Computed values

compound & case & theory & result \\
\hline
third intermediate in the aqueous cleavage of the Si-Si bond of SiH3-SiH3 (a cluster model of silicon) by water (helped by ethylenediamine) & 3 further explicit waters, etchant at 1 mol/L, associative path; at this point: with the bond broken and a new group on the center & ωB97M-V/SMD//B3LYP-D4 & IAO atomic charge at the Si centre 1.02 e; net atomic charge of the leaving Si from IAO population analysis -0.29 e; WBI of the newly formed Si–O bond 0.89 \\
the intermediate in the aqueous cleavage of the Si-Ge bond of SiH(GeH3)(OH)-GeH3 (a cluster model of SiGe) by water & 3 further explicit waters, in pure water, direct path with no adduct; at this point: with the bond broken and a new group on the center & ωB97M-V/SMD//B3LYP-D4 & IAO atomic charge at the Si centre 1.24 e; net atomic charge of the leaving Ge from IAO population analysis -0.32 e \\
second intermediate in the aqueous cleavage of the Si-H bond of Si(SiH3)(OH)2-H (a cluster model of silicon) by OH⁻ & 3 further explicit waters, etchant at 1 mol/L, associative path; at this point: with the bond broken and a new group on the center & ωB97M-V/SMD//B3LYP-D4 & IAO atomic charge at the Si centre 1.53 e; net atomic charge of the leaving H from IAO population analysis -0.53 e \\
second intermediate in the cleavage of the Si–Ge bond of the SiGe cluster model SiH(GeH$_{3}$)F-GeH$_{3}$ by OH⁻ in aqueous solution & 3 further explicit waters, etchant at 1 mol/L, associative path; at this point: with the bond broken and a new group on the center & ωB97M-V/SMD//B3LYP-D4 & IAO atomic charge at the Si centre 1.31 e; net atomic charge of the leaving Ge from IAO population analysis -0.41 e; WBI of the newly formed Si–O bond 0.80 \\
second intermediate in the aqueous cleavage of the Si-C bond of Si(OH)3-CH2SiH3 (a cluster model of SiC or SiCO) by acid hydrolysis with H3O⁺ & 1 further explicit water, etchant at 1 mol/L, dissociative path; at this point: with the bond broken and nothing in its place & ωB97M-V/SMD//B3LYP-D4 & IAO atomic charge at the Si centre 1.93 e; net atomic charge of the leaving C from IAO population analysis -0.89 e \\
the second transition state in the aqueous cleavage of the Si-Ge bond of SiH2(GeH3)-GeH3 (a cluster model of SiGe) by HCl & 3 further explicit waters, etchant at 1 mol/L, its parts already together, direct path with no adduct; at this point: H transfer & ωB97M-V/SMD//B3LYP-D4 & IAO atomic charge at the Si centre 0.63 e; net atomic charge of the leaving Ge from IAO population analysis -0.23 e \\
second intermediate in the aqueous oxidation of the Si-Sn bond of SiH2(OH)-SnH3 (a cluster model of SiGeSn) by HO2⁻ & 3 further explicit waters, etchant at 1 mol/L, multistep oxidation; at this point: with the bond broken and a new group on the center & ωB97M-V/SMD//B3LYP-D4 & IAO atomic charge at the Si centre 1.37 e; net atomic charge of the leaving Sn from IAO population analysis -0.15 e \\
fourth transition state in the aqueous cleavage of the Si-Si bond of Si(SiH3)2(OH)-SiH3 (a cluster model of silicon) by water & 4 further explicit waters, in pure water, associative path; at this point: 2 H transfers & ωB97M-V/SMD//B3LYP-D4 & IAO atomic charge at the Si centre 1.02 e; net atomic charge of the leaving Si from IAO population analysis -0.09 e \\
third transition state in the aqueous cleavage of the Si-Ge bond of Si(GeH3)(OH)2-GeH3 (a cluster model of SiGe) by HF with HCl & 3 further explicit waters, etchant at 1 mol/L, its parts already together, associative path; at this point: 2 H transfers & ωB97M-V/SMD//B3LYP-D4 & IAO atomic charge at the Si centre 1.60 e; net atomic charge of the leaving Ge from IAO population analysis -0.17 e \\
SiH$_{2}$F-GeH$_{3}$ cluster model of SiGe at the third transition state of silicon–germanium bond scission by HF$_{2}$⁻ in water & 3 further explicit waters, etchant at 1 mol/L, associative path; at this point: Si-F forms and H transfer & ωB97M-V/SMD//B3LYP-D4 & IAO atomic charge at the Si centre 1.49 e; net atomic charge of the leaving Ge from IAO population analysis -0.39 e; Si-F WBO (bond being formed) 0.14 \\
second transition state in the aqueous cleavage of the Si-Br bond of SiH2(SiH3)-Br (a cluster model of silicon after a halogen's etch) by HF2⁻ & 3 further explicit waters, etchant at 1 mol/L, associative path; at this point: Si-O forms and Si-Br breaks & ωB97M-V/SMD//B3LYP-D4 & IAO atomic charge at the Si centre 0.88 e; net atomic charge of the leaving Br from IAO population analysis -0.89 e; Si-O WBO (bond being formed) 0.04 \\
the second intermediate in the aqueous cleavage of the Si-Ge bond of Si(GeH3)F2-GeH3 (a cluster model of SiGe) by water & 3 further explicit waters, in pure water, associative path; at this point: with the bond broken and a new group on the center & ωB97M-V/SMD//B3LYP-D4 & IAO atomic charge at the Si centre 1.65 e; net atomic charge of the leaving Ge from IAO population analysis -0.30 e; WBI of the newly formed Si–O bond 0.81 \\
third transition state in the aqueous cleavage of the Si-Si bond of Si(OH)-Si under the dimer of a nine-atom cage cut from Si(100) and capped with H (a cluster model of silicon) by HF2⁻ & 3 further explicit waters, etchant at 1 mol/L, associative path; at this point: 3 H transfers & ωB97M-V/SMD//B3LYP-D4 & IAO atomic charge at the Si centre 1.17 e; net atomic charge of the leaving Si from IAO population analysis -0.11 e \\
third intermediate in the aqueous cleavage of the Si-Sn bond of SiH3-SnH3 (a cluster model of SiGeSn) by F⁻ & 3 further explicit waters, etchant at 1 mol/L, associative path; at this point: with the bond broken and a new group on the center & ωB97M-V/SMD//B3LYP-D4 & IAO atomic charge at the Si centre 1.06 e; net atomic charge of the leaving Sn from IAO population analysis -0.16 e \\
the third transition state in the aqueous cleavage of the Si-Si bond of Si(SiH3)2(OH)-SiH3 (a cluster model of silicon) by OH⁻ with N(CH3)4⁺ & 3 further explicit waters, etchant at 1 mol/L, its parts already together, associative path; at this point: H transfer & ωB97M-V/SMD//B3LYP-D4 & IAO atomic charge at the Si centre 1.05 e; net atomic charge of the leaving Si from IAO population analysis -0.06 e \\
the second intermediate in the aqueous cleavage of the Si-Si bond of Si(OH)3-SiH3 (a cluster model of silicon) by HF & 4 further explicit waters, etchant at 1 mol/L, associative path; at this point: with the bond broken and a new group on the center & ωB97M-V/SMD//B3LYP-D4 & IAO atomic charge at the Si centre 1.99 e; net atomic charge of the leaving Si from IAO population analysis -0.20 e; WBI of the newly formed Si–F bond 0.62 \\